{"compound": "Cr₂AlGa₂La₃O₁₂", "space_group": "P1", "method": "HSE06", "calculated least direct gap [eV]": 4.50, "calculated band gap with spin-orbit coupling [eV]": 4.30}
{"compound": "AuSr₂O₃", "space_group": "C2/m", "method": "r²SCAN with independent particles and HSE06's gap, where absorption reaches 1 per μm", "remark": "by direct transitions alone, 0.09 eV above the indirect gap", "photon energy at which absorption reaches 1 per μm [eV]": 2.38}
{"compound": "Al₆OsFe₈Si₉", "space_group": "P1̄", "method": "r2SCAN", "shear modulus [GPa]": 130, "Young's modulus [GPa]": 317}
{"compound": "NbTlI₃Br₂Cl(001) surface", "space_group": "P1", "method": "r²SCAN+rVV10", "remark": "may be polar", "surface energy [J/m²]": 0.17}
{"compound": "GaAg₂Rb₃Te₄", "space_group": "P2₁/c", "system": "temperature: 300", "method": "Boltzmann equation in PET-MAD, on a structure that the potential relaxed and DFT didn't", "mean width of the phonons, as a share of their frequency, at 300 K by the Boltzmann equation in a learned potential [%]": 9.81}
{"compound": "MgNiO3", "space_group": "R-3", "system": "temperature: 300", "method": "r2SCAN", "lattice thermal conductivity in its best direction at 300 K by the Boltzmann equation in r2SCAN [W/(m K)]": 27.36, "mean lattice thermal conductivity with one isotope of each element at 300 K by the Boltzmann equation in r2SCAN [W/(m K)]": 25.11, "share of the heat-carrying phonons' scattering that is by four-phonon collisions at 300 K by the Boltzmann equation in r2SCAN [%]": 3.3, "free path beyond which half of the heat is carried at 300 K by the Boltzmann equation in r2SCAN [nm]": 60.3, "lattice thermal conductivity along a at 300 K by the Boltzmann equation in r2SCAN [W/(m K)]": 27.36, "lattice thermal conductivity along b at 300 K by the Boltzmann equation in r2SCAN [W/(m K)]": 27.36}
{"compound": "Al₂Mn₂Ca", "space_group": "I4/mmm", "method": "revTPSS", "largest atomic moment [μB]": 3.16, "magnetisation [T]": 0.00, "size of the spin polarisation at Fermi level [%]": 0.00, "lead of parallel spins over the best other order [meV per magnetic atom]": -44}
{"compound": "WTa₃Na₂K₂O₁₂", "space_group": "R3m", "method": "r2SCAN", "bulk modulus [GPa]": 205}